Formula, Space group, System, Theory, Remark, Formation energy [eV]
TiCrCo2, P4/mmm, "neutral Cr vacancy (V_{Cr}), 32-atom cell, from the pure elements", r2SCAN meta-GGA, doubtful, 3.08
VW4CN4, P3m1, "neutral N-on-C antisite, 40-atom cell, from the pure elements", r2SCAN meta-GGA, -, 0.15
TiTa2Mo5, I4/mmm, "neutral Mo vacancy (next to 8 Mo), 32-atom cell, from the pure elements", HSE06 hybrid DFT, doubtful: it includes the strain energy of another functional's geometry, 4.96
Mg4Au3Bi, R-3m, "neutral Au vacancy (V_{Au}) (7-fold site), 32-atom cell, from the pure elements", r2SCAN meta-GGA, -, 0.80